GaN:Mn (P63mc, [Mn] = 1.2×10²¹ cm⁻³, 2.78% of Ga sites), without spin-orbit coupling, r2SCAN cell size and shape kept as before doping, periodically spaced neutral dopants, local point group 3m
functional: HSE06 on r2SCAN geometries
remark: not checked against measurements
calculated mean energy of the second-lowest majority-spin Mn d level in the gap (above the valence band edge): 0.96 eV
calculated bottom of the second-lowest majority-spin Mn d level in the gap (above the valence band edge): 0.96 eV
calculated top of the second-lowest majority-spin Mn d level in the gap (above the valence band edge): 0.96 eV
filling of the second-lowest majority-spin Mn d level in the gap: 100 %
share on Mn of the second-lowest majority-spin Mn d level in the gap: 53 %